[rev-vdW-DF2] solid Ti(C6H6NO)2(OtBu)2 (C6H6NO has SMILES [O-]Cc1ccccn1), molecular crystal, space group P21/c, 8 formula units per primitive cell: mean Ti-O bond length = 1.890 Å, mean Ti-N bond length = 2.276 Å, shortest intermolecular O-H contact = 2.22 Å, shortest intermolecular C-H contact = 2.55 Å, shortest intermolecular H-H contact = 2.05 Å, shortest intermolecular Ti-C contact = 4.22 Å